## H atom in an interstitial position near the boundary between monoclinic HfO2(001) and amorphous SiO2, 2.3 Å into the monoclinic HfO2 from interface 2, bonded to 1 O at charge +1, bonded to 2 Hf at charge -1
HSE06 results
remark: one site in one model; a metastable level; its depth differs with its charge; this method missed its lab check; includes rebonding
vertical level above valence band of monoclinic HfO2 (charge 0 to -1): 4.87 eV
relaxation energy after the vertical transition (charge 0 to -1): 2.63 eV
vertical level above valence band of monoclinic HfO2 (charge -1 to 0): 0.31 eV
relaxation energy after the vertical transition (charge -1 to 0): 1.93 eV
mass-weighted displacement ΔQ between the charge states (0/-1): 11.9 amu^½ Å